First-principles data

1. a-SiO2 slab with 4.1 surface OH per nm², MoO2Cl2 adsorbed on a full inhibitor layer of methanesulfonic acid (bound by MeSO3H + OH* → CH3SO3* + H2O; 3.4 per nm²), surface cell area 1.45 nm²: transition-state theory on HSE06-D3(BJ)//r2SCAN+rVV10 (remark: not checked against measurements; one patch of a glass that a learned potential made; the slab has a lower form; with estimated vibrations) activation energy for molecular desorption from the Arrhenius equation at 400 °C 0.57 eV, 250 °C rate constant for desorption as the intact molecule, as log10(k/s⁻¹) 10.9, 400 °C rate constant for desorption as the intact molecule, as log10(k/s⁻¹) 12.2, 550 °C rate constant for desorption as the intact molecule, as log10(k/s⁻¹) 12.9
2. Cu2O(100) with 5.6 bridging OH per nm² (a model of copper's native oxide), HfCl4 adsorbed on a full inhibitor layer of ethanol (bound by EtOH + OH* → C2H5O* + H2O; 5.6 per nm²), less one molecule per cell,, 1.43 nm² cell: transition-state theory on r2SCAN+rVV10 (remark: not checked against measurements; with estimated vibrations) activation energy for molecular desorption from the Arrhenius equation at 250 °C 1.01 eV, log10(ν_des / s⁻¹) for desorption of the intact molecule at 250 °C 17.4, 150 °C rate constant for desorption as the intact molecule, as log10(k/s⁻¹) 5.3, 250 °C rate constant for desorption as the intact molecule, as log10(k/s⁻¹) 7.7, 350 °C rate constant for desorption as the intact molecule, as log10(k/s⁻¹) 9.2
3. amorphous HfO2 with 6.7 OH per nm², (tert-butyl)(dimethylamino)dimethylsilane adsorbed, 1.19 nm² cell: transition-state theory on rev-vdW-DF2//r2SCAN+rVV10 (remark: not checked against measurements; one patch of a glass that a learned potential made) activation energy for molecular desorption from the Arrhenius equation at 250 °C 0.86 eV, 150 °C rate constant for desorption as the intact molecule, as log10(k/s⁻¹) 9.0, 250 °C rate constant for desorption as the intact molecule, as log10(k/s⁻¹) 11.0, 350 °C rate constant for desorption as the intact molecule, as log10(k/s⁻¹) 12.3
4. clean (110) facet of Mo, MoO2Cl2 adsorbed on a full inhibitor layer of (diethylamino)trimethylsilane (bound by SiMe3(NEt2) → C4H10N* + SiC3H9*; 1.3 per nm²), surface cell area 1.54 nm²: transition-state theory on optB88-vdW//r2SCAN+rVV10 (remark: not checked against measurements; with estimated vibrations) activation energy for molecular desorption from the Arrhenius equation at 400 °C 1.10 eV, 250 °C rate constant for desorption as the intact molecule, as log10(k/s⁻¹) 7.5, 400 °C rate constant for desorption as the intact molecule, as log10(k/s⁻¹) 9.9, 550 °C rate constant for desorption as the intact molecule, as log10(k/s⁻¹) 11.4
5. a-Al2O3 slab with 7.2 surface OH per nm², bis(ethylbenzene)molybdenum adsorbed, surface cell area 2.22 nm²: transition-state theory on HSE06-D3(BJ)//r2SCAN+rVV10 (remark: not checked against measurements; one patch of a glass that a learned potential made; the slab has a lower form) activation energy for molecular desorption from the Arrhenius equation at 250 °C 1.15 eV, 150 °C rate constant for desorption as the intact molecule, as log10(k/s⁻¹) 4.4, 250 °C rate constant for desorption as the intact molecule, as log10(k/s⁻¹) 7.1, 350 °C rate constant for desorption as the intact molecule, as log10(k/s⁻¹) 8.8, 450 °C rate constant for desorption as the intact molecule, as log10(k/s⁻¹) 10.1
6. a-Si3N4 slab terminated by NH2 (4.3 nm⁻²) and NH (4.3 nm⁻²), bis(ethylcyclopentadienyl)ruthenium adsorbed on a full inhibitor layer of benzotriazole (bound by benzotriazole + NH2* → C6H4N3* + NH3; 3.4 per nm²), surface cell area 1.16 nm²: transition-state theory on r2SCAN+rVV10 (remark: not checked against measurements; one patch of a glass that a learned potential made; the slab has a lower form; with estimated vibrations) activation energy for molecular desorption from the Arrhenius equation at 250 °C 0.59 eV, log10(ν_des / s⁻¹) for desorption of the intact molecule at 250 °C 18.2, 150 °C rate constant for desorption as the intact molecule, as log10(k/s⁻¹) 11.2, 250 °C rate constant for desorption as the intact molecule, as log10(k/s⁻¹) 12.5
7. clean (110) facet of W, MoF6 adsorbed on a full inhibitor layer of trimethoxy(propyl)silane (bound by Si(nPr)(OMe)3 → SiC5H13O2* + CH2O* + ½ H2; 2.0 per nm²), less one molecule per cell,, surface cell area 1.48 nm²: transition-state theory on optB88-vdW//r2SCAN+rVV10 (remark: not checked against measurements; the reference layer relaxed to a lower form; with estimated vibrations) activation energy for molecular desorption from the Arrhenius equation at 400 °C 3.51 eV, 250 °C rate constant for desorption as the intact molecule, as log10(k/s⁻¹) -17.2, 400 °C rate constant for desorption as the intact molecule, as log10(k/s⁻¹) -9.7, 550 °C rate constant for desorption as the intact molecule, as log10(k/s⁻¹) -4.9
8. clean (111) facet of Cu, tricarbonyl(trimethylenemethane)ruthenium adsorbed on a full inhibitor layer of 1-octanethiol (bound by OctSH → C8H17S* + ½ H2; 6.1 per nm²), less one molecule per cell,, surface cell area 1.48 nm²: transition-state theory on optB88-vdW//r2SCAN+rVV10 (remark: not checked against measurements; with estimated vibrations) activation energy for molecular desorption from the Arrhenius equation at 250 °C 0.67 eV, 150 °C rate constant for desorption as the intact molecule, as log10(k/s⁻¹) 9.5, 250 °C rate constant for desorption as the intact molecule, as log10(k/s⁻¹) 11.1, 350 °C rate constant for desorption as the intact molecule, as log10(k/s⁻¹) 12.1
9. a-Ta2O5 slab with 4.7 surface OH per nm², tricarbonyl(cycloheptatriene)molybdenum adsorbed, surface cell area 1.27 nm²: transition-state theory on HSE06-D3(BJ)//r2SCAN+rVV10 (remark: not checked against measurements; one patch of a glass that a learned potential made; the slab has a lower form) activation energy for molecular desorption from the Arrhenius equation at 250 °C 1.51 eV, 150 °C rate constant for desorption as the intact molecule, as log10(k/s⁻¹) 0.8, 250 °C rate constant for desorption as the intact molecule, as log10(k/s⁻¹) 4.2, 350 °C rate constant for desorption as the intact molecule, as log10(k/s⁻¹) 6.5, 450 °C rate constant for desorption as the intact molecule, as log10(k/s⁻¹) 8.2
10. clean (0001) facet of Ru, dicarbonyl(cyclopentadienyl)(ethyl)ruthenium adsorbed on a full inhibitor layer of aniline (bound by aniline → C6H6N* + ½ H2; 1.9 per nm²), surface cell area 1.57 nm²: transition-state theory on rev-vdW-DF2//r2SCAN+rVV10 (remark: not checked against measurements; with estimated vibrations) activation energy for molecular desorption from the Arrhenius equation at 250 °C 1.52 eV, 150 °C rate constant for desorption as the intact molecule, as log10(k/s⁻¹) 1.8, 250 °C rate constant for desorption as the intact molecule, as log10(k/s⁻¹) 5.3, 350 °C rate constant for desorption as the intact molecule, as log10(k/s⁻¹) 7.6
11. amorphous WO3 with 4.1 OH per nm² (a model of tungsten's native oxide), HfCl4 adsorbed on a full inhibitor layer of bis(dimethylamino)dimethylsilane (bound by SiMe2(NMe2)2 + 2 H* → SiC4H13N* + C2H7N; 2.0 per nm²), less one molecule per cell,, 1.46 nm² cell: transition-state theory on HSE06-D3(BJ)//r2SCAN+rVV10 (remark: not checked against measurements; one patch of a glass that a learned potential made; with estimated vibrations) activation energy for molecular desorption from the Arrhenius equation at 250 °C 2.07 eV, 150 °C rate constant for desorption as the intact molecule, as log10(k/s⁻¹) -6.9, 250 °C rate constant for desorption as the intact molecule, as log10(k/s⁻¹) -2.1, 350 °C rate constant for desorption as the intact molecule, as log10(k/s⁻¹) 1.1
12. p(2×2) asymmetric-dimer structure of clean Ge(100), SiHCl3 adsorbed, surface cell area 1.28 nm²: transition-state theory on optB88-vdW//r2SCAN+rVV10 (remark: not checked against measurements) activation energy for molecular desorption from the Arrhenius equation at 250 °C 0.42 eV, 150 °C rate constant for desorption as the intact molecule, as log10(k/s⁻¹) 11.0, 250 °C rate constant for desorption as the intact molecule, as log10(k/s⁻¹) 12.0, 350 °C rate constant for desorption as the intact molecule, as log10(k/s⁻¹) 12.6, 450 °C rate constant for desorption as the intact molecule, as log10(k/s⁻¹) 13.0